1. an O vacancy near the interface of Al2O3 on cation-terminated In0.5Ga0.5As(001), 4.5 Å into the amorphous Al2O3 from interface 2, the lower cation-terminated (001) face of In0.5Ga0.5As against Al2O3, at a site bonded to 3 Al: DFT-HSE06 (remark: one site in one model; one charge is only metastable; a lower structure may be missing; this method missed its lab check) thermodynamic charge-state transition energy (+2/+1) from the valence band top of In0.5Ga0.5As 2.00 eV, Ec − E(+2/+1), In0.5Ga0.5As -1.48 eV, (+2/+1) charge transition level above the VBM of amorphous Al2O3 4.12 eV, EC − Et (+2/+1, a-Al2O3) 1.31 eV, thermodynamic charge-state transition energy (+2/0) from the valence band top of In0.5Ga0.5As 1.98 eV, Ec − E(+2/0), In0.5Ga0.5As -1.46 eV